Simulation summary

Q: What does HSE06 on r²SCAN geometries give for a Ga atom (bonded to 5 O; 2.23 Å from the defect) at an O vacancy holding one H (charge -1; as H on metal; the missing O was bonded to 1 In, 1 Ga and 2 Zn; nearest metals Zn at 1.6 Å, Zn at 1.9 Å, Ga at 2.2 Å, In at 2.6 Å and Ga at 3.0 Å) in amorphous InGaZnO4 (cooled at 3 K/ps) (remark: such values missed their lab check; a learned potential made the glass; metals trap two of the electrons, and in HSE06 such forms are almost never as stable as charge +1)?
A: The gallium-71 quadrupolar coupling C_Q is 21.8 MHz.

Q: What does PBE0-D3(BJ)//ωB97X-D3(BJ) give for the gas-phase DEA reaction CH2FI + e⁻ → CH2F + I⁻ (remark: not checked against measurements)?
A: The thermochemical threshold at 0 K is -0.72 eV.

Q: What does r²SCAN+rVV10 give for initially bare anatase TiO2(101), after adsorbing 7.8 HCl per nm² (1.16 nm² cell)?
A: The back-bond scission count per cell is 0.0.

Task: estimate the r²SCAN+rVV10 result for a surface W atom (bonded to 10 W, and to C and Ru of the adsorbate; 0.1 Å above the adsorbate-free surface's top heavy atom) beside intact adsorbed Ru(EtCp)2 on uncovered (110) face of tungsten (surface concentration Γ = 0.88 nm⁻²) (remark: partly dissociated, with a bond stretched by over 18%).
Answer: shortest W-W bond distance 2.67 Å, upper end of the W–W bond-length range 3.34 Å, interatomic distance of the W-C bond (substrate to adsorbate) 2.40 Å and interatomic distance of the W-Ru bond (substrate to adsorbate) 2.69 Å